PBEsol gives TiFeTe4 (P2/m) (remark: not the ground state) a density of states N(E) averaged over approximately EF ± 0.2 eV of 0.751 states/eV per atom, a spin polarization near EF of -41.22 % and a largest local spin magnetic moment μ_spin of 1.089 Bohr magnetons.

LAK gives antiperovskite Co3GaN (constrained to the Cr3GaN lattice) (remark: doubtful: the run may have ended in a false, metastable or unconverged electronic or spin state) a density of states N(E) averaged over approximately EF ± 0.2 eV of 1.064 states/eV per atom, a spin polarization near EF of -59.00 % and a largest local spin magnetic moment μ_spin of 1.557 Bohr magnetons.

rSCAN gives Li2AuGa (F-43m) a density of states N(E) averaged over approximately EF ± 0.2 eV of 0.283 states/eV per atom and a ⟨vF⟩ of 10.81 10⁵ m/s.

PBEsol gives CoGa2 (P4/mmm) (constrained to the AgGa2 lattice) a density of states N(E) averaged over approximately EF ± 0.2 eV of 0.643 states/eV per atom, a ⟨vF⟩ of 4.178 10⁵ m/s, a spin polarization near EF of 16.82 % and a largest local spin magnetic moment μ_spin of 0.177 Bohr magnetons.

PBEsol gives AuCoSn8 (C222) (remark: doubtful) a density of states N(E) averaged over approximately EF ± 0.2 eV of 0.383 states/eV per atom.

MS2 predicts that an atomically thin sheet of SnCuO2 (uniaxial Δa/a0 = +1.6%, with a the shortest lattice vector) (remark: doubtful) has a density of states N(E) averaged over approximately EF ± 0.2 eV of 0.216 states/eV per atom.

r2SCAN predicts that WAg (Cmmm) (under an applied pressure of 7.5 GPa) has a density of states N(E) averaged over approximately EF ± 0.2 eV of 0.624 states/eV per atom and a ⟨vF⟩ of 5.952 10⁵ m/s.

r²SCAN+rVV10 gives Ge (R-3m) a density of states N(E) averaged over approximately EF ± 0.2 eV of 0.356 states/eV per atom and a ⟨vF⟩ of 7.996 10⁵ m/s.